compound, space group, theory, remark, result
Na2CaNpCl8, P2/m, r2SCAN+U, -, energy above hull 36 meV/atom; density 2.95 g/cm³
La5Cu2Ag5, C2/m, r2SCAN, -, unscreened plasma energy of free electrons 2.74 eV; least unscreened plasma energy over polarisations 2.28 eV; lowest plasmon 10.74 eV; plasmonic quality −ε1/ε2 at 633 nm 0.95; sunlight absorbed by an opaque piece 36 %; daylight through a 10 nm film 43 %
Li4SiO4 (lithium orthosilicate), Cmcm, r2SCAN, -, volume 9 Å³ per atom
CsPuVI6, P312, r2SCAN+U+rVV10, -, magnetic moment 0.9 μB per atom
BaPt2Bi2, I4/mmm, r2SCAN+rVV10, -, states at the Fermi level 0.45 per eV per atom
La6IrSe3S2, C2/m, r2SCAN+rVV10, "metallic, and in good metals electrons carry most of the heat", bulk over shear modulus 2.11; longitudinal sound speed 4.27 km/s; transverse sound speed 2.30 km/s; mean sound speed 2.57 km/s; Debye temperature 254 K; minimum lattice thermal conductivity 0.55 W/(m K)
CoRuS2, P-4m2, r2SCAN+rVV10, -, mean interband ε2 from 800 to 2500 nm 11
(C12H14N2)Cl2, P-1, r2SCAN+rVV10 shifted to the HSE06 gap, -, refractive index at 589 nm (at 52° from a) 1.60; refractive index at 589 nm (at 38° from a) 1.93; refractive index at 589 nm (at 39° from c) 2.11